Al2 Ba1 Si2(001) surface in #62 (top layer Ba, then Si) was studied in DFT-r2SCAN, where its WF equals 2.92 eV.
Within DFT-r2SCAN, L10 CoNi(100) surface (top layer a half layer of Co, then Ni) is found to have a WF of 4.52 eV.
Within DFT-r2SCAN, Al8 Cr4 Tm1(101) surface in #139 (top layer a half layer of Al, then Al and Cr$_{2}$Al$_{2}$) is found to have a WF of 4.37 eV.
Within DFT-r2SCAN, C15 ZrFe$_{2}$(111) surface in #227 (top layer 3 Fe, then Zr) is found to have a WF of 4.30 eV.
Within DFT-r2SCAN, Ba1 Zn2(20$\bar{1}$) surface in #15 (top layer Zn, then Ba) is found to have a WF of 2.69 eV.
Within DFT-r2SCAN, Ag1 Ge1 Li2(10$\bar{1}$4) surface in #166 (top layer 2 Li, then AgGe) is found to have a WF of 2.76 eV.
The (100) surface of LaMn7O12 in Im-3 (ending in 2 O over 2 O and 4 Mn) was studied in DFT-r2SCAN, where its WF equals 5.53 eV.
Within DFT-r2SCAN, the (100) surface of ScHf6N8 in Fm-3m (ending in ScHf2N4 over Hf4N4) is found to have a WF of 2.70 eV.
The (100) surface of LiCa2Si3 in Pnnm (ending in Ca over Si) was studied in DFT-r2SCAN, where its WF equals 3.67 eV.
Within DFT-r2SCAN, the (110) surface of CaMgNi4 in F-43m (ending in 2 Ni over CaMgNi2) is found to have a WF of 3.93 eV.
Within DFT-r2SCAN, the (001) surface of Ho3Ag4Sn4 in Immm (ending in Ho over 2 Ag) is found to have a WF of 3.39 eV.
The (100) surface of Sc6Sn2C in Fm-3m (ending in Sc4C over Sc2Sn2) was studied in DFT-r2SCAN, where its WF equals 3.51 eV.
Within DFT-r2SCAN, the (100) surface of WMo5Al2 in P-4m2 (ending in Mo over WMoAl) is found to have a WF of 4.15 eV.
Within DFT-r2SCAN, Er2 Rh3 Si1(01$\bar{1}$2) surface in #166 (top layer a half layer of RhSi, then Er) is found to have a WF of 3.75 eV.
Within DFT-r2SCAN, the (110) surface of Tl2Fe3S4 in Ibam (ending in Tl over 2 S) is found to have a WF of 4.18 eV.
Within DFT-r2SCAN, the (100) surface of Mn2VGe in Fm-3m (ending in 2 Mn over VGe) is found to have a WF of 3.48 eV.
Cr2 Mn3 Te8(0001) surface in #164 (top layer 3 Te, then Te) was studied in r2SCAN+rVV10, where its WF equals 5.11 eV.
Ag1 Ba6 Pd2(0001) surface in #162 (top layer Ag, then 3 Ba) was studied in DFT-r2SCAN, where its WF equals 3.06 eV.
Within DFT-r2SCAN, LiCa$_{2}$C$_{3}$H(110) surface in #127 (top layer Li$_{2}$H$_{2}$, then Ca) is found to have a WF of 2.31 eV.
Within DFT-r2SCAN, Ga3 Nb1(101) surface in #139 (top layer Ga, then Ga and Nb) is found to have a WF of 4.25 eV.
The (100) surface of CoRh2Se4 in C2/m (ending in 2 Se over Rh) was studied in DFT-r2SCAN, where its WF equals 5.90 eV.
The (101) surface of ZrCo2Si2 in I4/mmm (ending in Co over Si) was studied in DFT-r2SCAN, where its WF equals 4.75 eV.
The (001) surface of YbPd2Si2 in I4/mmm (ending in half a plane of Si over 2 Pd) was studied in DFT-r2SCAN, where its WF equals 4.74 eV.
La1 Ni9 Y2(10$\bar{1}$1) surface in #166 (top layer La, then Ni) was studied in DFT-r2SCAN, where its WF equals 2.79 eV.
Within DFT-r2SCAN, B2 Fe5 Si1(101) surface in #140 (top layer Si, then Fe) is found to have a WF of 4.70 eV.
Ce1 Sn3(100) surface in #221 (top layer a half layer of CeSn, then 2 Sn) was studied in DFT-r2SCAN, where its WF equals 2.91 eV.
Within DFT-r2SCAN, the (011) surface of SrAgZn in Imm2 (ending in SrAg over Zn) is found to have a WF of 2.59 eV.
Within DFT-r2SCAN, Ca2 Ga1 Pd3 Si4(100) surface in #115 (top layer CaPd$_{2}$Si$_{2}$, then CaPdGaSi$_{2}$) is found to have a WF of 4.12 eV.
Ge1 La1 Pt1(001) surface in #109 (top layer Pt, then Ge) was studied in DFT-r2SCAN, where its WF equals 4.62 eV.
The (111) surface of Heusler LuNi2Sn in Fm-3m (ending in Lu over Ni) was studied in DFT-r2SCAN, where its WF equals 2.74 eV.
Co1 Sn1(10$\bar{1}$0) surface in #191 (top layer Co1 Sn1, then Sn) was studied in DFT-r2SCAN, where its WF equals 4.32 eV.
O5 Sc4(101) surface in #87 (top layer O, then Sc, O and Sc) was studied in DFT-r2SCAN, where its WF equals 2.93 eV.